{"formula": "half-Heusler ZrPdSn", "case": "(111) plane strained biaxially by +2%", "xc": "PBEsol on HSE06 bands+SOC", "directionally averaged electron mobility at 300 K [cm²/Vs]": 205.8, "average electron mobility in the strained plane at 300 K [cm²/Vs]": 212.9, "electron mobility μe normal to the strain plane at 300 K [cm²/Vs]": 191.4, "directionally averaged hole mobility at 300 K [cm²/Vs]": 204.7, "average hole mobility in the strained plane at 300 K [cm²/Vs]": 119.8, "μp normal to the strained plane at 300 K [cm²/Vs]": 374.6}
{"formula": "Pb2SrS3", "sg": "P-3m1", "xc": "PBEsol on HSE06 bands+SOC", "directionally averaged electron mobility at 300 K [cm²/Vs]": 119.5, "basal-plane component of the electron mobility tensor at 300 K [cm²/Vs]": 140.3, "c-axis electron mobility at 300 K [cm²/Vs]": 77.97, "directionally averaged hole mobility at 300 K [cm²/Vs]": 98.14, "mobility of holes parallel to the basal plane at T = 300 K [cm²/Vs]": 104.7, "μh,c (300 K) [cm²/Vs]": 85.03}
{"formula": "cubic Sr₂Sn", "sg": "Fm-3m, cubic", "xc": "PBEsol on HSE06 bands+SOC", "directionally averaged electron mobility at 300 K [cm²/Vs]": 70.21, "directionally averaged hole mobility at 300 K [cm²/Vs]": 14.13}
{"formula": "monoclinic In₂Al₂N₃As", "sg": "C2, monoclinic", "xc": "PBEsol on HSE06 bands+SOC", "directionally averaged electron mobility at 300 K [cm²/Vs]": 1283, "directionally averaged hole mobility at 300 K [cm²/Vs]": 113.4}
{"formula": "tetragonal MgHfN₂", "sg": "I4₁/amd, tetragonal", "case": "uniaxial [100] strain of +1.2%", "xc": "PBEsol on HSE06 bands+SOC", "directionally averaged electron mobility at 300 K [cm²/Vs]": 434.2, "electron mobility parallel to the applied stress at 300 K [cm²/Vs]": 554.9, "μn (⊥ stress, avg., 300 K) [cm²/Vs]": 373.9}
{"formula": "trigonal ZnHfN₂", "sg": "P3m1, trigonal", "xc": "PBEsol on HSE06 bands+SOC", "directionally averaged electron mobility at 300 K [cm²/Vs]": 27.11, "basal-plane component of the electron mobility tensor at 300 K [cm²/Vs]": 33.43, "c-axis electron mobility at 300 K [cm²/Vs]": 14.45, "directionally averaged hole mobility at 300 K [cm²/Vs]": 126.0, "mobility of holes parallel to the basal plane at T = 300 K [cm²/Vs]": 158.4, "μh,c (300 K) [cm²/Vs]": 61.29}
{"formula": "r-BN", "sg": "R3m", "case": "+1% biaxial strain in the (0001) plane", "xc": "PBEsol on HSE06 bands+SOC", "remark": "doubtful: the result may have an error that comes from the set-up or the analysis", "directionally averaged electron mobility at 300 K [cm²/Vs]": 286.4, "average electron mobility in the strained plane at 300 K [cm²/Vs]": 343.4, "electron mobility μe normal to the strain plane at 300 K [cm²/Vs]": 172.6, "experimental value": "BN (zincblende, F-43m): electron mobility = 200 cm²/(V s) (n-type, highest achieved, donor density 6e16 cm-3)"}
{"formula": "hexagonal zinc telluride", "sg": "P6₃mc, hexagonal", "case": "under +3.6% shear between [11-20] and [0001]", "xc": "PBEsol on HSE06 bands+SOC", "directionally averaged electron mobility at 300 K [cm²/Vs]": 1255, "directionally averaged hole mobility at 300 K [cm²/Vs]": 185.4, "experimental value": "ZnTe (phase not stated): electron mobility = 340 cm²/(V s) (single crystal, n-type, strongly illuminated); unstrained ZnTe (zinc blende, F-43m): hole mobility = 100 cm²/(V s) (approximate)"}
{"formula": "hexagonal ordered Si₀.₅Ge₀.₅", "sg": "P-6m2, hexagonal", "case": "at 3 GPa", "xc": "PBEsol on HSE06 bands+SOC", "remark": "doubtful", "directionally averaged electron mobility at 300 K [cm²/Vs]": 231.2, "basal-plane component of the electron mobility tensor at 300 K [cm²/Vs]": 280.7, "c-axis electron mobility at 300 K [cm²/Vs]": 132.3, "directionally averaged hole mobility at 300 K [cm²/Vs]": 5634, "mobility of holes parallel to the basal plane at T = 300 K [cm²/Vs]": 7218}
{"formula": "tetragonal B₂AsSb", "sg": "P-4m2, tetragonal", "case": "uniaxial [001] strain of -2.25%", "xc": "PBEsol on HSE06 bands+SOC", "remark": "doubtful", "directionally averaged electron mobility at 300 K [cm²/Vs]": 1282, "electron mobility parallel to the applied stress at 300 K [cm²/Vs]": 246.4, "μn (⊥ stress, avg., 300 K) [cm²/Vs]": 1800, "directionally averaged hole mobility at 300 K [cm²/Vs]": 3334, "hole mobility parallel to the applied stress at 300 K [cm²/Vs]": 3591, "μp (⊥ stress, avg., 300 K) [cm²/Vs]": 3205}
{"formula": "trigonal GaBNP", "sg": "P3m1, trigonal", "case": "at 2 GPa", "xc": "PBEsol on HSE06 bands+SOC", "directionally averaged electron mobility at 300 K [cm²/Vs]": 1086, "basal-plane component of the electron mobility tensor at 300 K [cm²/Vs]": 939.3, "c-axis electron mobility at 300 K [cm²/Vs]": 1379, "directionally averaged hole mobility at 300 K [cm²/Vs]": 218.2, "mobility of holes parallel to the basal plane at T = 300 K [cm²/Vs]": 285.6, "μh,c (300 K) [cm²/Vs]": 83.62}
{"formula": "monoclinic InB₃N₄", "sg": "Cm, monoclinic", "xc": "PBEsol on HSE06 bands+SOC", "directionally averaged electron mobility at 300 K [cm²/Vs]": 110.0, "average electron mobility in the strained plane at 300 K [cm²/Vs]": 83.94, "electron mobility μe normal to the strain plane at 300 K [cm²/Vs]": 162.2, "directionally averaged hole mobility at 300 K [cm²/Vs]": 12.99, "average hole mobility in the strained plane at 300 K [cm²/Vs]": 18.04, "μp normal to the strained plane at 300 K [cm²/Vs]": 2.885}
{"formula": "GaAlN2", "sg": "P3m1", "case": "+1.2% biaxial strain in the (10-10) plane", "xc": "PBEsol on HSE06 bands+SOC", "directionally averaged electron mobility at 300 K [cm²/Vs]": 1225, "average electron mobility in the strained plane at 300 K [cm²/Vs]": 1219, "electron mobility μe normal to the strain plane at 300 K [cm²/Vs]": 1237, "directionally averaged hole mobility at 300 K [cm²/Vs]": 80.80, "average hole mobility in the strained plane at 300 K [cm²/Vs]": 36.03, "μp normal to the strained plane at 300 K [cm²/Vs]": 170.3, "experimental value": "Al0.5Ga0.5N (alloy, P63mc): electron mobility = 74 cm²/(V s) (film, 4.4e+18 carriers per cm³, n-type, Si-In co-doped); Al0.5Ga0.5N (alloy, wurtzite, P63mc): hole mobility = 2.7 cm²/(V s) (film, 2.2e+17 carriers per cm³, p-type, Mg-doped, on AlN/sapphire template)"}
{"formula": "CaAl2C2", "sg": "P-3m1", "xc": "PBEsol on HSE06 bands+SOC", "directionally averaged electron mobility at 300 K [cm²/Vs]": 203.4, "basal-plane component of the electron mobility tensor at 300 K [cm²/Vs]": 269.9, "c-axis electron mobility at 300 K [cm²/Vs]": 70.39, "directionally averaged hole mobility at 300 K [cm²/Vs]": 77.82, "mobility of holes parallel to the basal plane at T = 300 K [cm²/Vs]": 91.01, "μh,c (300 K) [cm²/Vs]": 51.45}
{"formula": "BaMgAsH", "sg": "P3m1", "xc": "PBEsol on HSE06 bands+SOC", "directionally averaged electron mobility at 300 K [cm²/Vs]": 82.20, "basal-plane component of the electron mobility tensor at 300 K [cm²/Vs]": 95.81, "c-axis electron mobility at 300 K [cm²/Vs]": 54.98, "directionally averaged hole mobility at 300 K [cm²/Vs]": 49.63, "mobility of holes parallel to the basal plane at T = 300 K [cm²/Vs]": 60.37, "μh,c (300 K) [cm²/Vs]": 28.16}
{"formula": "Mg3ZnO4", "sg": "R-3m", "xc": "PBEsol on HSE06 bands+SOC", "directionally averaged electron mobility at 300 K [cm²/Vs]": 188.9, "basal-plane component of the electron mobility tensor at 300 K [cm²/Vs]": 185.6, "c-axis electron mobility at 300 K [cm²/Vs]": 195.5, "electron mobility parallel to the applied stress at 300 K [cm²/Vs]": 195.5, "μn (⊥ stress, avg., 300 K) [cm²/Vs]": 185.6}